Computed values

Calculations on a surface Ge atom (bonded to H and 3 Ge; 0.4 Å below the adsorbate-free surface's top heavy atom) beside reacted HCl (split into Cl (on Ge) and H (on Ge)) on bare Ge(100), with buckled dimers (p(2×2)) (coverage 0.78 per nm²) with PBEsol ΔSCF on r2SCAN+rVV10 geometries (remark: a 3p hole stands in for the 3d one; other products may be lower) yield a Ge 3d5/2 binding energy (referenced to the vacuum level of the adsorbate-free surface, calibrated to one measured line) of 33.99 eV and a Ge 3d5/2 core-level shift with respect to the substrate line of 0.17 eV. With PBEsol ΔSCF on r2SCAN+rVV10 geometries, we obtain for a surface Ge atom (bonded to Si and 2 Ge, and to Si of the adsorbate; 0.3 Å below the adsorbate-free surface's top heavy atom) beside reacted SiMe3Cl (split into C3H9Si (on Ge) and Cl (on Si)) on clean Si0.5Ge0.5(100)-p(2×2) with buckled dimers (adsorbed at an areal density of 0.82/nm²) (remark: its lab check passed, but had no case like this; one random arrangement of the alloy; a 3p hole stands in for the 3d one; other products may be lower) a Ge 3d5/2 binding energy (referenced to the vacuum level of the adsorbate-free surface, calibrated to one measured line) of 33.87 eV and a Ge 3d5/2 core-level shift with respect to the substrate line of -0.06 eV.